## a-InGaZnO$_4$, Zn atom (bonded to 4 O at 1.91 to 2.13 Å), non-defective cell, melt-quench realization 4
HSE06 on r2SCAN geometries results
remark: such values missed their lab check; a learned potential made the glass
quadrupole coupling C_Q of ⁶⁷Zn: -23.9 MHz